DFT results

PBE run on C4 Ge2 Hf1 Si5 (space group Pmm2, No. 25), +0.8% biaxial strain in the (100) plane finished: atomic volume = 14.6 Å^3/atom
MACE-MPA-0 (machine-learned potential) run on Ag1 Cu4 Ni1 Sn2 (space group Pm, No. 6) finished: atomic volume = 14.9 Å^3/atom
PET-OMat-S (machine-learned potential) run on Si2GeO6 (space group C2), +1.6% biaxial strain in the (001) plane finished: atomic volume = 14.0 Å^3/atom
PET-OMat-S (machine-learned potential) run on Bi2 O6 Pb1 Sn1 (space group P4/mmm, No. 123) finished: atomic volume = 16.7 Å^3/atom